Simulation summary

compound  symmetry  system  functional  remark  ΔEf [eV]  lab value
Mg2Zn5O7  R3m  neutral antisite zinc on the magnesium sublattice (site 1 of 2), 42-atom supercell, elemental reference states  DFT (r2SCAN)  -  2.37  -
HfZrTiN3  P3m1  neutral zirconium vacancy, 24-atom supercell, elemental reference states  r²SCAN+SOC  doubtful: it includes the strain energy of another functional's geometry  2.38  -
ordered CdS0.8Se0.2  R3m  neutral sulfur vacancy (site 1 of 4), 30-atom supercell, elemental reference states  MACE-MPA-0+D3(BJ) (machine-learned potential)  -  2.83  -
ordered Sb2Se1.5Te1.5  P1  neutral antimony vacancy (site 2 of 4), 30-atom supercell, elemental reference states  r²SCAN+D4  doubtful: it includes the strain energy of another functional's geometry  1.44  -
ordered Hf0.25Zr0.25Ti0.5N  I-4m2  neutral nitrogen vacancy (next to 2 Hf, 3 Ti and 1 Zr), 32-atom supercell, elemental reference states  DFT (PBEsol)  doubtful: it includes the strain energy of another functional's geometry  3.77  -
ordered Sn0.25Si0.25Ge0.5  R3m  neutral tin vacancy, 28-atom supercell, elemental reference states  PW91  doubtful: it includes the strain energy of another functional's geometry  1.83  -
LiTi3S6  P-3m1  neutral S vacancy (site 3 of 3), 40-atom cell, from the pure elements  optB88-vdW  doubtful: it includes the strain energy of another functional's geometry  3.97  -
ScSb3Se2Te4  -  neutral antisite selenium on the antimony sublattice (site 1 of 3) in a sheet, 20-atom supercell, elemental reference states  DFT (PBEsol)  doubtful: it includes the strain energy of another functional's geometry  1.00  -
normal spinel dizinc stannate  -  neutral oxygen vacancy, 28-atom supercell, elemental reference states  MACE-MPA-0 (machine-learned potential)  -  2.77  -
NbVO5  Cc  neutral oxygen vacancy (site 1 of 5), 28-atom supercell, elemental reference states  DFT (PBE)  doubtful  3.56  -
LaPd5  P6/mmm  neutral palladium vacancy (6-fold site), 36-atom supercell, Pd-rich conditions  MACE-MPA-0 (machine-learned potential)  -  1.08  -
Ti3Zn3N  Fd-3m  neutral titanium vacancy, 28-atom supercell, elemental reference states  DFT (PBEsol)  -  3.46  -
Ga3P2As  Cm  neutral antisite phosphorus on the arsenic sublattice (site 2 of 2), 36-atom supercell, elemental reference states  PET-OMat-S (machine-learned potential)  -  -0.19  -
Si5C4Ge  I-4  neutral Ge-on-Si antisite (4-fold site), 40-atom cell, from the pure elements  DFT (PBE)  -  1.06  -
ordered Mg0.5Cd0.5Al2O4  F-43m  neutral oxygen vacancy (next to 3 Al and 1 Mg), 28-atom supercell, elemental reference states  DFT-LDA  doubtful: it includes the strain energy of another functional's geometry  7.59  -
ScAlN2  R3m  neutral Al vacancy, 28-atom cell, from the pure elements  SevenNet-0 (machine-learned potential)  -  7.92  -
SnPb3SSe2Te  Pmmm  neutral antisite tellurium on the sulfur sublattice, 32-atom supercell, elemental reference states  rSCAN  doubtful: it includes the strain energy of another functional's geometry  0.94  -
ScInSi2O7  C2  neutral oxygen vacancy (site 3 of 4), 33-atom supercell, elemental reference states  r²SCAN+rVV10  doubtful: it includes the strain energy of another functional's geometry  5.78  -
ordered Cd0.2Zn0.8S0.8Se0.2  Cm  neutral antisite cadmium on the zinc sublattice (site 3 of 4), 30-atom supercell, elemental reference states  DFT (PBE)  -  0.37  -
hexagonal close-packed aluminium  -  neutral monovacancy, 36-atom supercell, elemental reference states  DFT (PBEsol)  -  0.82  Al (phase not stated): vacancy formation energy 0.66 eV (monovacancy enthalpy, suggested value)
TaNb2N3  P-6m2  neutral tantalum vacancy, 24-atom supercell, elemental reference states  LAK  doubtful: it includes the strain energy of another functional's geometry  3.36  -
ordered Rb0.5K0.5Ba3  P-6m2  neutral barium vacancy (site 2 of 2), 24-atom supercell, elemental reference states  r²SCAN+SOC  doubtful: it includes the strain energy of another functional's geometry  0.79  -
SnGeSi10  Cm  neutral silicon vacancy (site 2 of 6), 36-atom supercell, elemental reference states  DFT-LDA  doubtful: it includes the strain energy of another functional's geometry  2.35  -
ordered Sn0.2Si0.8C  R3m  neutral carbon vacancy (site 4 of 5), 30-atom supercell, elemental reference states  DFT (PBE)  -  0.01  -